LaSnH in Cmcm; r2SCAN; volume 21.3 A^3/atom
Cu in Fm-3m; r2SCAN; unscreened plasma frequency ωp from the r²SCAN functional 9.26 eV; electrical resistivity of a square nanowire 8 nm wide at 300 K (r2SCAN) 10.7 μΩ cm; r2SCAN electron-phonon resistivity at 77 K in the Ziman approximation 0.24 μΩ cm; r2SCAN relative temperature coefficient of the electron-phonon resistivity, d(ln ρ)/dT, at 300 K 0.366 % per K; τ_Drude (300 K, r2SCAN) 33.7 fs; resistivity anisotropy ρ_max/ρ_min (r2SCAN) 1; vs measured: plasma energy 9.3 eV (optical constants)
Rb2KNaO2 in Ibam; DD-r²SCANH with spin-orbit coupling; offset of the lowest direct gap above the band gap computed with DD-r²SCANH 0.00 eV
Sr2Y5As5 in I4/mmm; r²SCAN+rVV10; ΔEf -1.50 eV atom⁻¹
molybdenum ditelluride in Pmn21; r²SCAN+rVV10; magnetization M 0.00 μ_B/atom
TiFe6Si in P4/mmm; r2SCAN; energy above the convex hull of competing phases 93 meV per atom; electronic DOS g(EF) 0.57 per eV per atom
Li7F in P4/nmm; r²SCAN+rVV10; magnetization M 0.00 μ_B/atom
YScCo4Si2B2 in P4/mmm; r2SCAN; density ρ 5.90 g/cm^3; energy above the convex hull of competing phases 68 meV per atom; cohesive energy 5.47 eV atom⁻¹; electronic DOS g(EF) 0.44 per eV per atom